Relaxed structures from a DFT study of N on O's site near the interface of SiO2 on the polar faces of Al0.25Ga0.75N

They can include metastable forms and reference structures, such as a clean host or a free molecule. Learned potentials proposed many of the starting structures, and made any amorphous part.

A periodic cell (Al20Ga59H6N76O72Si33, charge +1), relaxed in HSE06:
266
Lattice="11.4786 0 0 -0.4415 11.4701 0 0.8757 -0.6175 24.9292" pbc="T T T"
N 8.496 7.172 0.498
N 2.303 8.828 0.468
N 4.626 11.056 0.605
N 9.407 4.149 0.702
N 3.299 5.706 0.736
N 0.166 6.434 0.727
N 5.423 7.926 0.703
N 6.242 4.884 0.764
N 1.886 0.404 0.894
N 7.227 1.896 0.889
N 1.039 3.382 0.871
N 10.758 9.555 0.864
N 7.785 10.315 0.865
N 10.375 1.126 0.952
N 4.138 2.683 0.973
Ga 10.297 7.702 1.241
Ga 4.096 9.293 1.228
Ga 3.75 0.837 1.329
Ga 8.032 5.4 1.258
Ga 1.926 7.021 1.281
Ga 7.221 8.505 1.315
Al 1.056 10.054 1.297
Ga 6.793 0.076 1.365
Ga 9.015 2.385 1.422
Ga 2.793 3.963 1.439
Ga 11.159 4.687 1.353
Al 5.022 6.165 1.387
Al 9.489 10.847 1.449
Al 0.596 1.644 1.477
Ga 5.912 3.161 1.516
N 10.278 7.709 3.223
N 4.111 9.218 3.235
N 1.107 9.971 3.218
N 6.777 0.078 3.318
N 3.733 0.843 3.305
N 0.632 1.632 3.341
N 11.175 4.679 3.3
N 8.039 5.439 3.251
N 5.01 6.208 3.29
N 1.978 7.001 3.27
N 7.163 8.474 3.267
N 9.448 10.783 3.324
N 8.978 2.395 3.367
N 5.913 3.193 3.43
N 2.814 3.985 3.376
Ga 1.957 0.316 3.885
Ga 10.328 1.112 3.934
Ga 9.396 4.201 3.928
Al 6.324 4.964 3.923
Al 3.266 5.736 3.915
Ga 0.169 6.471 3.876
Ga 8.517 7.211 3.893
Al 5.427 7.977 3.868
Al 2.39 8.746 3.889
Ga 10.786 9.488 3.863
Ga 7.663 10.263 3.918
Ga 4.578 11.009 3.926
Ga 7.214 1.862 3.977
Ga 4.127 2.642 3.957
Ga 1.037 3.426 3.952
N 1.949 0.326 5.837
N 6.329 4.957 5.823
N 3.237 5.736 5.822
N 8.527 7.233 5.85
N 5.418 8.011 5.786
N 2.41 8.723 5.822
N 10.778 9.498 5.815
N 10.325 1.097 5.874
N 7.196 1.825 5.919
N 4.12 2.63 5.904
N 1.003 3.429 5.887
N 9.448 4.203 5.879
N 0.191 6.439 5.856
N 7.626 10.295 5.882
N 4.605 10.995 5.9
Al 11.192 4.683 6.448
Al 1.933 6.964 6.419
Ga 10.307 7.728 6.45
Al 4.149 9.241 6.447
Ga 1.059 10.016 6.445
Ga 9.435 10.765 6.442
Al 6.772 0.073 6.484
Ga 3.708 0.823 6.489
Ga 0.623 1.608 6.467
Ga 8.989 2.386 6.45
Ga 5.901 3.173 6.49
Ga 2.787 3.939 6.461
Ga 8.083 5.451 6.506
Ga 5.015 6.229 6.493
Ga 7.179 8.491 6.487
N 11.198 4.65 8.335
N 1.938 6.937 8.329
N 6.772 0.091 8.395
N 0.657 1.558 8.417
N 8.987 2.375 8.376
N 2.82 3.888 8.405
N 10.278 7.753 8.402
N 4.186 9.219 8.371
N 1.067 10.072 8.414
N 9.437 10.747 8.387
N 3.689 0.855 8.468
N 5.872 3.208 8.456
N 8.036 5.429 8.463
N 5.064 6.22 8.492
N 7.133 8.46 8.461
Ga 0.12 6.447 8.924
Ga 2.383 8.742 8.89
Al 1.954 0.341 9.033
Ga 10.315 1.084 8.954
Ga 7.222 1.9 9.004
Al 4.128 2.654 8.957
Ga 1.037 3.369 9.035
Ga 9.426 4.163 8.992
Ga 3.284 5.656 9.022
Ga 7.663 10.254 8.986
Ga 4.586 11.014 9.027
Al 6.327 4.934 9.132
Ga 8.517 7.219 9.085
Al 5.419 7.976 9.127
Ga 10.78 9.518 9.059
N 4.106 2.686 10.81
N 2.365 8.666 10.822
N 10.298 1.098 10.858
N 9.447 4.122 10.902
N 0.155 6.48 10.853
N 7.681 10.25 10.924
N 1.991 0.348 10.992
N 7.286 1.901 10.973
N 0.993 3.28 10.991
N 3.203 5.689 11.013
N 8.527 7.231 11.034
N 6.323 4.907 11.104
Al 1.882 6.93 11.136
N 5.326 8.037 11.115
N 10.824 9.562 11.06
N 4.597 10.995 11.104
Ga 3.79 0.946 11.446
Ga 6.874 0.114 11.488
Al 0.545 1.504 11.54
Al 9.06 2.393 11.496
Ga 11.208 4.665 11.517
Ga 9.432 10.814 11.534
Ga 5.844 3.06 11.589
Ga 7.182 8.491 11.617
Al 3.936 9.281 11.638
Ga 1.172 10.007 11.554
Ga 2.748 3.864 11.656
Ga 8.17 5.394 11.661
Ga 10.332 7.724 11.711
Ga 4.967 6.181 11.796
O 5.237 1.941 13.069
O 2.622 9.666 13.082
O 11.673 0.877 13.156
O 9.396 2.294 13.197
H 2.822 3.747 13.179
O 11.407 5.165 13.246
H 10.474 7.877 13.238
O 7.742 0.118 13.361
O 8.726 5.282 13.374
O 7.224 8.816 13.458
N 9.235 -0.311 13.568
O 4.973 6.067 13.627
Si 10.29 1.199 13.925
Si 10.114 5.27 14.185
Si 7.473 10.153 14.229
Si 5.266 2.32 14.659
O 3.346 7.751 14.704
Si 2.955 9.299 14.673
O 6.41 3.478 14.791
O 4.265 10.229 14.846
Si 4.161 6.371 14.983
O 3.78 2.734 15.139
O 3.012 5.244 15.239
O 10.108 6.594 15.159
O 10.222 4.065 15.252
O 10.634 1.512 15.46
O 5.713 1.059 15.57
O 6.728 10.357 15.612
O 1.199 3.226 15.694
Si 2.727 3.76 15.826
O 1.847 9.56 15.811
O 7.77 5.632 15.891
Si 5.225 10.964 15.908
Si 11.107 2.987 16.023
Si 7.155 4.119 16.086
Si 8.96 6.709 16.271
O 5.064 6.565 16.352
O 8.642 8.326 16.441
O 10.914 9.685 16.645
O 8.186 3.049 16.711
O 5.975 4.281 17.184
Si 0.956 9.415 17.175
Si 9.468 9.423 17.338
O 3.021 3.799 17.391
O 4.695 10.609 17.364
O 10.653 3.049 17.585
O 8.599 10.776 17.571
Si 5.597 5.768 17.696
O 9.459 6.264 17.74
O 1.061 7.963 17.922
Si 9.089 2.987 18.066
O 1.419 10.564 18.237
O 6.922 6.308 18.504
O 8.843 1.607 18.846
Si 3.124 4.62 18.759
O 4.394 5.63 18.752
O 9.829 8.929 18.831
Si 5.314 -0.432 18.927
Si 8.444 0.056 18.911
O 1.818 5.558 18.943
Si 8.437 5.815 18.92
O 6.868 -0.09 19.05
O 8.613 4.203 19.033
O 4.479 0.935 19.159
Si 1.376 7.078 19.275
Si 1.655 -0.37 19.771
O 3.338 3.445 19.832
O 4.42 9.759 19.819
O 2.086 1.169 20.002
O 2.616 7.804 20.006
Si 3.554 1.875 20.123
Si 9.914 9.858 20.171
O 8.613 10.798 20.221
O 11.149 10.885 20.154
O 8.911 6.509 20.287
O 11.573 6.916 20.272
Si 3.243 9.103 20.732
O 2.089 10.232 20.809
Si 10.183 7.144 21.063
O 10.015 8.738 21.307
O 4.314 1.912 21.54
O 5.803 -0.229 22.097
O 3.627 8.661 22.248
Si 5.239 1.171 22.617
O 10.096 6.479 22.565
O 5.371 4.22 23.232
O 6.138 8.64 23.182
O 11.476 4.291 23.302
O 1.566 7.303 23.269
O 10.218 1.919 23.397
O 6.425 1.953 23.398
O 8.787 4.106 23.406
O 2.768 4.695 23.362
O 7.399 6.26 23.411
O 1.557 0.866 23.534
Ga 6.024 10.381 23.533
O 8.21 -0.565 23.595
O 4.672 6.621 23.568
O 8.729 8.331 23.587
Si 2.708 8.369 23.574
Ga 7.024 3.725 23.741
Ga 1.207 5.562 23.7
Si 8.955 6.746 23.688
O 2.017 9.852 23.705
O 10.341 10.345 23.653
O 4.136 0.637 23.756
Si 10.216 3.462 23.813
Ga 11.288 0.589 23.9
Si 4.215 5.08 23.862
Si 6.15 7.238 23.855
Si 8.868 9.853 24.027
Si 2.725 -0.067 24.066
H 8.067 1.249 24.795
H 1.943 2.742 24.777
H 11.582 9.038 24.774
H 5.114 2.101 24.89

A periodic cell (Al20Ga59H6N76O72Si33, net moment 1 μB), relaxed in HSE06:
266
Lattice="11.4786 0 0 -0.4415 11.4701 0 0.8757 -0.6175 24.9292" pbc="T T T"
N 8.494 7.173 0.495
N 2.301 8.832 0.457
N 4.623 11.057 0.6
N 9.403 4.151 0.694
N 3.295 5.709 0.729
N 0.162 6.438 0.717
N 5.422 7.926 0.698
N 6.24 4.886 0.754
N 1.882 0.407 0.881
N 10.371 1.129 0.942
N 7.224 1.898 0.88
N 1.034 3.386 0.862
N 10.756 9.557 0.854
N 7.783 10.316 0.858
N 4.134 2.686 0.964
Ga 10.294 7.706 1.24
Ga 4.093 9.293 1.224
Ga 3.745 0.84 1.324
Ga 11.154 4.691 1.349
Ga 8.029 5.402 1.257
Ga 1.922 7.026 1.275
Ga 7.219 8.505 1.314
Al 1.053 10.057 1.289
Ga 6.792 0.078 1.361
Ga 9.011 2.388 1.416
Ga 2.788 3.966 1.434
Al 5.02 6.166 1.383
Al 9.487 10.849 1.444
Al 0.592 1.647 1.468
Ga 5.909 3.164 1.51
N 8.035 5.442 3.245
N 10.274 7.713 3.217
N 4.107 9.22 3.225
N 1.103 9.975 3.206
N 6.774 0.082 3.309
N 3.727 0.848 3.294
N 0.627 1.637 3.33
N 11.169 4.684 3.292
N 5.007 6.211 3.283
N 1.973 7.006 3.26
N 7.16 8.476 3.261
N 9.444 10.788 3.315
N 8.974 2.399 3.357
N 5.91 3.199 3.42
N 2.808 3.991 3.367
Ga 1.951 0.32 3.88
Ga 10.324 1.117 3.931
Ga 9.391 4.203 3.93
Al 6.321 4.969 3.924
Al 3.263 5.742 3.912
Ga 0.164 6.475 3.878
Ga 8.513 7.214 3.896
Al 5.423 7.981 3.867
Al 2.384 8.751 3.885
Ga 10.782 9.493 3.863
Ga 7.66 10.267 3.918
Ga 4.574 11.013 3.922
Ga 7.211 1.866 3.974
Ga 4.123 2.648 3.951
Ga 1.03 3.43 3.95
N 1.938 0.332 5.825
N 6.327 4.964 5.819
N 3.234 5.747 5.813
N 8.523 7.236 5.848
N 5.415 8.017 5.777
N 2.403 8.73 5.811
N 10.773 9.504 5.809
N 10.319 1.104 5.864
N 7.193 1.83 5.908
N 4.116 2.64 5.889
N 0.996 3.436 5.88
N 9.441 4.205 5.875
N 0.185 6.444 5.851
N 7.623 10.3 5.873
N 4.598 11 5.886
Al 1.927 6.972 6.419
Al 4.143 9.245 6.445
Ga 1.053 10.022 6.449
Ga 9.431 10.773 6.446
Al 6.766 0.077 6.483
Ga 3.699 0.832 6.478
Ga 0.615 1.614 6.47
Ga 8.984 2.387 6.461
Ga 5.898 3.178 6.49
Ga 2.782 3.949 6.454
Al 11.183 4.688 6.452
Ga 8.08 5.454 6.518
Ga 5.013 6.238 6.498
Ga 10.302 7.736 6.457
Ga 7.175 8.498 6.493
N 11.182 4.657 8.335
N 1.93 6.947 8.322
N 6.761 0.095 8.379
N 3.673 0.872 8.435
N 0.648 1.568 8.412
N 8.981 2.371 8.38
N 5.868 3.215 8.445
N 2.815 3.907 8.389
N 10.274 7.761 8.403
N 4.179 9.219 8.357
N 1.062 10.081 8.412
N 9.436 10.757 8.379
N 8.037 5.429 8.47
N 5.063 6.232 8.491
N 7.133 8.467 8.455
Al 4.119 2.664 8.94
Ga 0.114 6.453 8.93
Ga 2.38 8.75 8.898
Al 1.951 0.355 9.029
Ga 10.311 1.084 8.981
Ga 7.211 1.895 9.022
Ga 1.034 3.382 9.026
Ga 9.417 4.151 9.019
Ga 3.28 5.671 9.024
Ga 7.66 10.267 8.999
Ga 4.565 11.025 9.016
Al 6.322 4.938 9.137
Ga 8.512 7.226 9.098
Al 5.422 7.994 9.141
Ga 10.769 9.53 9.075
N 4.091 2.706 10.781
N 2.357 8.674 10.831
N 10.31 1.097 10.881
N 9.437 4.088 10.933
N 0.153 6.478 10.854
N 7.686 10.268 10.908
N 1.983 0.367 10.978
N 7.262 1.895 10.973
N 0.999 3.307 10.968
N 3.206 5.71 11.009
N 8.531 7.226 11.039
N 4.531 11.004 11.013
N 6.316 4.916 11.1
N 5.335 8.061 11.126
N 10.817 9.57 11.064
Al 1.875 6.939 11.151
Ga 6.798 0.091 11.508
Ga 3.786 0.972 11.452
Al 0.557 1.54 11.535
Al 9.033 2.346 11.545
Ga 11.202 4.664 11.516
Ga 1.165 10.027 11.535
Ga 5.828 3.064 11.584
Ga 2.751 3.881 11.646
Al 3.934 9.311 11.642
Ga 9.414 10.819 11.602
Ga 8.164 5.393 11.665
Ga 10.329 7.732 11.72
Ga 7.207 8.523 11.664
Ga 4.973 6.205 11.795
O 5.116 2.014 13.051
O 2.673 9.688 13.094
O 11.789 1.051 13.191
H 2.806 3.78 13.17
O 11.39 5.152 13.25
H 10.518 7.853 13.244
O 6.961 -0.078 13.287
O 9.324 2.114 13.25
O 8.707 5.249 13.38
O 7.437 8.856 13.458
O 4.982 6.074 13.626
N 9.065 11.058 13.634
Si 10.375 1.128 13.965
Si 7.446 10.341 14.052
Si 10.095 5.246 14.188
Si 5.234 2.299 14.656
O 3.317 7.727 14.701
Si 2.988 9.293 14.686
O 6.397 3.447 14.801
O 4.321 10.146 14.918
Si 4.167 6.372 14.981
O 3.757 2.728 15.159
O 10.191 4.013 15.224
O 3.024 5.244 15.247
O 10.101 6.558 15.175
O 10.685 1.486 15.505
O 5.66 1.051 15.579
O 6.862 10.422 15.566
O 1.187 3.269 15.714
Si 2.723 3.767 15.835
O 1.847 9.553 15.804
O 7.769 5.594 15.91
Si 5.346 10.945 15.871
Si 11.104 2.982 16.03
Si 7.143 4.083 16.095
O 5.076 6.565 16.349
Si 8.961 6.67 16.296
O 8.643 8.266 16.524
O 8.169 3.02 16.747
O 10.906 9.668 16.656
O 5.963 4.269 17.192
Si 0.956 9.404 17.163
O 3.019 3.807 17.401
Si 9.463 9.397 17.361
O 4.867 10.596 17.364
O 10.648 3.078 17.591
O 8.595 10.743 17.631
Si 5.609 5.765 17.689
O 9.48 6.187 17.751
O 1.069 7.951 17.918
Si 9.092 2.975 18.086
O 1.427 10.549 18.231
O 6.937 6.29 18.511
Si 3.144 4.625 18.763
O 4.407 5.645 18.752
Si 5.371 -0.435 18.918
O 8.899 1.592 18.874
Si 8.446 5.784 18.933
O 9.868 8.919 18.856
Si 8.472 0.048 18.962
O 1.838 5.557 18.969
O 4.49 0.913 19.128
O 8.6 4.173 19.075
O 6.899 -0.049 19.171
Si 1.387 7.078 19.275
Si 1.683 -0.366 19.758
O 3.38 3.444 19.827
O 4.452 9.751 19.804
O 2.102 1.18 19.969
O 2.618 7.822 20.006
Si 3.579 1.866 20.09
Si 9.952 9.849 20.189
O 11.188 10.877 20.178
O 8.922 6.5 20.292
O 11.588 6.903 20.278
O 8.657 10.791 20.269
Si 3.27 9.115 20.719
O 2.137 10.264 20.803
Si 10.197 7.135 21.063
O 10.05 8.727 21.326
O 4.333 1.895 21.514
O 5.796 -0.246 22.105
O 3.637 8.664 22.241
Si 5.242 1.164 22.606
O 10.103 6.471 22.569
O 5.365 4.21 23.232
O 6.145 8.637 23.179
O 11.479 4.287 23.297
O 1.569 7.306 23.259
O 6.43 1.948 23.384
O 10.215 1.92 23.39
O 8.785 4.102 23.396
O 2.765 4.7 23.355
O 7.402 6.258 23.407
O 1.552 0.869 23.523
Ga 6.024 10.376 23.538
O 8.209 -0.566 23.591
O 4.678 6.617 23.558
O 8.731 8.33 23.58
Si 2.709 8.375 23.561
O 10.339 10.346 23.647
O 4.13 0.65 23.746
Ga 7.022 3.72 23.734
Ga 1.203 5.567 23.692
Si 8.958 6.746 23.685
O 2.018 9.858 23.69
Si 10.214 3.462 23.807
Ga 11.284 0.589 23.892
Si 4.213 5.079 23.857
Si 6.153 7.235 23.852
Si 8.867 9.853 24.02
Si 2.723 -0.062 24.053
H 8.062 1.249 24.786
H 1.938 2.747 24.768
H 11.577 9.039 24.765
H 5.107 2.104 24.881

A periodic cell (Al20Ga59H6N76O72Si33, charge -1), relaxed in HSE06:
266
Lattice="11.4786 0 0 -0.4415 11.4701 0 0.8757 -0.6175 24.9292" pbc="T T T"
N 8.495 7.176 0.49
N 2.302 8.835 0.451
N 4.623 11.059 0.598
N 9.402 4.154 0.689
N 6.239 4.888 0.749
N 3.295 5.712 0.726
N 0.162 6.442 0.712
N 5.422 7.928 0.696
N 10.757 9.561 0.848
N 1.882 0.41 0.874
N 10.371 1.131 0.935
N 7.223 1.901 0.874
N 1.034 3.389 0.856
N 7.783 10.318 0.852
N 4.134 2.69 0.959
Ga 10.294 7.71 1.239
Ga 4.093 9.296 1.226
Ga 3.745 0.844 1.325
Ga 11.154 4.695 1.347
Ga 8.028 5.405 1.256
Ga 1.921 7.03 1.275
Ga 7.22 8.508 1.313
Al 1.054 10.061 1.287
Ga 6.793 0.082 1.361
Ga 9.011 2.391 1.413
Ga 2.788 3.968 1.434
Al 5.019 6.168 1.383
Al 9.487 10.852 1.441
Al 0.592 1.651 1.465
Ga 5.908 3.167 1.508
N 8.034 5.447 3.241
N 10.273 7.718 3.212
N 4.106 9.224 3.221
N 1.103 9.98 3.2
N 6.773 0.087 3.304
N 3.727 0.853 3.29
N 0.627 1.642 3.323
N 8.973 2.404 3.35
N 11.168 4.689 3.287
N 5.006 6.215 3.279
N 1.972 7.011 3.255
N 7.159 8.481 3.256
N 9.444 10.792 3.309
N 5.91 3.204 3.414
N 2.808 3.996 3.363
Ga 1.949 0.325 3.882
Ga 10.323 1.121 3.932
Ga 9.39 4.207 3.931
Al 6.32 4.973 3.927
Al 3.261 5.748 3.914
Ga 0.163 6.48 3.881
Ga 8.513 7.219 3.898
Al 5.423 7.985 3.87
Al 2.383 8.757 3.887
Ga 10.781 9.498 3.865
Ga 7.66 10.272 3.919
Ga 4.574 11.018 3.925
Ga 7.21 1.871 3.975
Ga 4.123 2.654 3.954
Ga 1.029 3.435 3.951
N 1.936 0.338 5.82
N 6.324 4.969 5.816
N 3.232 5.754 5.81
N 0.184 6.451 5.846
N 8.522 7.243 5.843
N 5.413 8.023 5.774
N 2.402 8.737 5.806
N 10.773 9.51 5.804
N 10.317 1.11 5.857
N 7.191 1.836 5.902
N 4.114 2.647 5.886
N 0.994 3.442 5.875
N 9.44 4.211 5.87
N 7.621 10.306 5.866
N 4.597 11.006 5.881
Al 1.926 6.981 6.424
Al 6.766 0.084 6.489
Ga 3.696 0.838 6.483
Ga 0.611 1.619 6.477
Ga 8.982 2.391 6.467
Ga 5.898 3.183 6.498
Ga 2.78 3.957 6.46
Al 11.182 4.695 6.455
Ga 8.078 5.462 6.521
Ga 5.011 6.245 6.506
Ga 10.301 7.744 6.465
Ga 7.174 8.506 6.5
Al 4.141 9.251 6.451
Ga 1.051 10.029 6.46
Ga 9.429 10.779 6.451
N 11.181 4.665 8.331
N 1.928 6.959 8.32
N 6.76 0.104 8.374
N 3.67 0.883 8.428
N 0.645 1.575 8.408
N 8.978 2.376 8.377
N 5.868 3.22 8.446
N 2.812 3.916 8.388
N 10.273 7.769 8.401
N 4.175 9.227 8.355
N 1.06 10.09 8.414
N 9.433 10.763 8.369
N 8.033 5.438 8.464
N 5.06 6.24 8.491
N 7.13 8.475 8.451
Al 4.117 2.672 8.944
Ga 0.113 6.461 8.94
Ga 2.378 8.761 8.916
Al 1.948 0.367 9.04
Ga 10.305 1.083 9.002
Ga 7.214 1.897 9.042
Ga 1.028 3.387 9.035
Ga 9.415 4.157 9.021
Ga 3.274 5.683 9.032
Ga 7.662 10.278 9.019
Ga 4.564 11.036 9.024
Al 6.321 4.946 9.142
Ga 8.509 7.237 9.107
Ga 10.758 9.543 9.093
Al 5.421 8.005 9.152
N 4.088 2.717 10.779
N 2.353 8.688 10.848
N 10.305 1.097 10.882
N 9.432 4.104 10.922
N 0.153 6.481 10.856
N 7.688 10.277 10.907
N 1.983 0.383 10.979
N 7.263 1.901 10.986
N 0.995 3.314 10.969
N 3.199 5.722 11.009
N 8.528 7.235 11.038
N 4.521 11.017 10.995
N 6.312 4.924 11.097
N 5.328 8.068 11.124
N 10.81 9.575 11.058
Al 1.87 6.952 11.171
Ga 6.801 0.087 11.537
Ga 3.789 0.982 11.466
Ga 11.193 4.666 11.524
Ga 1.144 10.046 11.53
Al 0.538 1.544 11.56
Al 9.048 2.357 11.568
Ga 5.828 3.068 11.584
Ga 2.745 3.887 11.645
Ga 8.165 5.404 11.665
Ga 10.325 7.75 11.727
Ga 7.208 8.545 11.688
Al 3.94 9.333 11.66
Ga 9.408 10.822 11.716
Ga 4.973 6.218 11.792
O 5.092 2.013 13.042
O 2.724 9.697 13.114
O 11.781 1.043 13.194
O 9.399 2.225 13.247
H 2.807 3.791 13.169
H 10.542 7.833 13.244
O 6.823 -0.182 13.293
O 11.38 5.148 13.256
O 8.693 5.253 13.383
O 7.437 8.858 13.459
O 4.969 6.056 13.621
N 9.109 11.012 13.63
Si 10.313 1.059 13.93
Si 7.534 10.389 14.002
Si 10.082 5.239 14.19
Si 5.223 2.272 14.651
O 3.278 7.689 14.699
Si 3.014 9.27 14.699
O 6.386 3.423 14.801
Si 4.151 6.35 14.973
O 4.37 10.053 14.983
O 3.747 2.703 15.162
O 3.017 5.214 15.247
O 10.08 6.568 15.162
O 10.183 4.043 15.264
O 10.64 1.471 15.479
O 6.946 10.462 15.545
O 5.638 1.02 15.565
O 1.171 3.238 15.696
Si 2.701 3.737 15.824
O 1.858 9.54 15.806
Si 5.421 10.917 15.845
O 7.756 5.58 15.918
Si 11.079 2.944 15.998
Si 7.138 4.063 16.089
O 5.066 6.547 16.341
Si 8.949 6.667 16.289
O 8.627 8.256 16.545
O 10.907 9.657 16.674
O 8.157 3.002 16.753
O 5.955 4.25 17.188
Si 0.96 9.393 17.155
O 2.99 3.786 17.395
Si 9.454 9.393 17.359
O 4.973 10.594 17.366
O 10.649 3.043 17.578
Si 5.607 5.75 17.676
O 9.477 6.177 17.743
O 8.591 10.736 17.664
O 1.076 7.939 17.919
Si 9.1 2.959 18.078
O 1.443 10.533 18.228
O 6.931 6.269 18.511
Si 3.141 4.609 18.748
O 4.401 5.631 18.737
Si 5.403 -0.445 18.911
O 8.901 1.59 18.894
Si 8.446 5.77 18.921
O 9.862 8.909 18.86
Si 8.48 0.046 18.99
O 1.839 5.544 18.978
O 4.497 0.893 19.112
O 8.611 4.162 19.07
O 6.912 -0.043 19.247
Si 1.391 7.068 19.272
Si 1.697 -0.378 19.748
O 3.393 3.431 19.814
O 4.463 9.738 19.791
O 2.111 1.17 19.96
O 2.618 7.814 20.01
Si 3.592 1.852 20.069
Si 9.963 9.839 20.187
O 11.207 10.858 20.178
O 8.921 6.488 20.285
O 11.591 6.89 20.277
O 8.681 10.795 20.296
Si 3.281 9.109 20.709
O 2.156 10.263 20.801
Si 10.196 7.126 21.052
O 10.059 8.716 21.326
O 4.344 1.885 21.496
O 5.788 -0.257 22.112
O 3.644 8.658 22.236
Si 5.245 1.161 22.597
O 10.101 6.466 22.564
O 5.361 4.205 23.232
O 6.149 8.636 23.179
O 11.48 4.288 23.294
O 1.569 7.312 23.256
O 6.435 1.946 23.373
O 10.217 1.923 23.385
O 8.783 4.099 23.391
O 2.764 4.705 23.352
O 7.404 6.259 23.405
O 1.552 0.872 23.517
Ga 6.023 10.374 23.543
O 8.208 -0.564 23.588
O 4.683 6.614 23.555
O 8.734 8.332 23.575
Si 2.712 8.379 23.553
O 10.339 10.348 23.639
O 4.127 0.666 23.741
Ga 7.021 3.717 23.73
Ga 1.202 5.572 23.689
Si 8.96 6.748 23.68
O 2.025 9.864 23.68
Si 10.214 3.464 23.803
Ga 11.285 0.591 23.887
Si 4.213 5.079 23.856
Si 6.155 7.235 23.851
Si 2.725 -0.056 24.047
Si 8.868 9.855 24.015
H 8.062 1.251 24.78
H 1.938 2.753 24.763
H 11.578 9.042 24.758
H 5.101 2.106 24.876
